Computed values

| Crystal | Space group | Method | Result | lab value |
|---|---|---|---|---|
| NaGaS2 | I-42d | r²SCAN+rVV10 | density 2.92 g/cm³; cohesive energy 3.71 eV/atom | - |
| V6PdPt | Pm-3 | DFT (r2SCAN) | density 9.14 g/cm³; cohesive energy 5.05 eV/atom; states at Fermi level 0.98 per eV per atom | - |
| LiGaSi | P-6m2 | DFT (r2SCAN) | density 3.60 g/cm³; cohesive energy 3.27 eV/atom; states at Fermi level 0.032 per eV per atom | - |
| rubidium hexafluorosilicate (Rb2SiF6) | Fm-3m | DFT (r2SCAN) | density 3.50 g/cm³; energy above competing phases -85 meV/atom; cohesive energy 4.67 eV/atom | density 3.332 g/cm³ |
| Cs2KOsO6 | Fmm2 | DFT (r2SCAN) | density 5.25 g/cm³; cohesive energy 4.18 eV/atom | - |
| Ti2Rh6B | Fm-3m | DFT (r2SCAN) | density 10.00 g/cm³; energy above competing phases -62 meV/atom; cohesive energy 6.09 eV/atom; states at Fermi level 0.56 per eV per atom | - |
| LiPbIrF6 | R3 | DFT (r2SCAN) | density 6.99 g/cm³; energy above competing phases 62 meV/atom; cohesive energy 4.10 eV/atom | - |
| Ag2Se | P212121 | DFT-PBE | density 7.94 g/cm³; energy above competing phases 25 meV/atom; cohesive energy 2.63 eV/atom; states at Fermi level 0.03 per eV per atom | density 8 g/cm³, cohesive energy 2.91 eV per atom (heats of formation) |
| RbAgS | P4/nmm | DFT (r2SCAN) | density 4.87 g/cm³; cohesive energy 2.93 eV/atom | - |
| La5RhTe4 | R-3m | DFT (r2SCAN) | density 6.55 g/cm³; energy above competing phases 66 meV/atom; cohesive energy 4.97 eV/atom; states at Fermi level 0.49 per eV per atom | - |
| BiI3-type ferric chloride | - | DFT (r2SCAN) | density 2.76 g/cm³; energy above competing phases -211 meV/atom; cohesive energy 3.23 eV/atom | density 2.898 g/cm³ (298 K), cohesive energy 3.05 eV per atom (heats of formation) |
| KInP2 | P-421m | r²SCAN+rVV10 | density 3.02 g/cm³; cohesive energy 3.07 eV/atom | - |
| SrSeF6 | Fm-3m | DFT (r2SCAN) | density 2.83 g/cm³; energy above competing phases 116 meV/atom; cohesive energy 3.80 eV/atom | - |
| PbZn3Ga2O8 | C2/m | DFT (r2SCAN) | density 7.06 g/cm³; energy above competing phases 42 meV/atom; cohesive energy 4.18 eV/atom | - |
| Cs3Cu2Br5 | P21/m | DFT (LDA) | density 4.71 g/cm³ | - |
| LiBaSF | P4/nmm | DFT (r2SCAN) | density 4.07 g/cm³; energy above competing phases 36 meV/atom; cohesive energy 4.63 eV/atom | - |
| Ca3CoFe4O12 | I41/acd | r²SCAN+U | density 4.21 g/cm³ | - |
| Gd3Rh2IrSn3 | P-62m | DFT (r2SCAN) | density 10.55 g/cm³; energy above competing phases 3 meV/atom; cohesive energy 5.32 eV/atom; states at Fermi level 0.53 per eV per atom | - |
| TmMn6GaGe5 | Cmm2 | DFT (r2SCAN) | density 7.80 g/cm³; energy above competing phases 36 meV/atom; states at Fermi level 0.43 per eV per atom | - |
| Sr2Mn2O5 | Pbam | r²SCAN+U | density 5.35 g/cm³; energy above competing phases -23 meV/atom | - |
| C2N4S2 | C2/m | DFT (r2SCAN) | density 1.83 g/cm³; energy above competing phases 385 meV/atom; cohesive energy 4.66 eV/atom | - |
| Yb2PI | R-3m | DFT (r2SCAN) | density 7.58 g/cm³; energy above competing phases -25 meV/atom; cohesive energy 3.77 eV/atom; states at Fermi level 0.63 per eV per atom | - |
| NaLiBa2F6 | Fm-3m | DFT-PBE | density 4.89 g/cm³; energy above competing phases 84 meV/atom; cohesive energy 4.73 eV/atom | - |
| Dy3Cu4Ge4 | Immm | DFT-PBE | density 8.78 g/cm³; energy above competing phases -30 meV/atom; states at Fermi level 0.21 per eV per atom | - |
| NaBaSb | Pnma | r²SCAN+rVV10 | density 4.53 g/cm³; cohesive energy 3.12 eV/atom | - |
| CuFeO(AsO4) | C2/c | DFT (r2SCAN) | density 4.82 g/cm³; energy above competing phases 58 meV/atom; cohesive energy 4.46 eV/atom | - |
| BaFeO(BO3) | P-6 | DFT (r2SCAN) | density 4.83 g/cm³; cohesive energy 5.96 eV/atom | - |
| Zr5NiSb3 | P63/mcm | DFT (r2SCAN) | density 7.86 g/cm³; cohesive energy 5.32 eV/atom; states at Fermi level 0.68 per eV per atom | - |
| TaNF | C2/m | DFT (r2SCAN) | density 8.69 g/cm³; energy above competing phases 61 meV/atom; cohesive energy 6.66 eV/atom | - |
| NaVSe2 | R-3m | DFT (r2SCAN) | density 4.57 g/cm³; energy above competing phases 9 meV/atom; cohesive energy 3.84 eV/atom | density 4.63 g/cm³ (type II, NaCrS2 type, 300 K, X-ray density, X-ray diffraction) |
| Cs2Cu2HfTe4 | P42/mcm | DFT-PBE | density 5.75 g/cm³; cohesive energy 3.47 eV/atom | - |
| Na15Y3Cu2 | P4/mmm | DFT (r2SCAN) | density 1.85 g/cm³; cohesive energy 1.83 eV/atom; states at Fermi level 0.52 per eV per atom | - |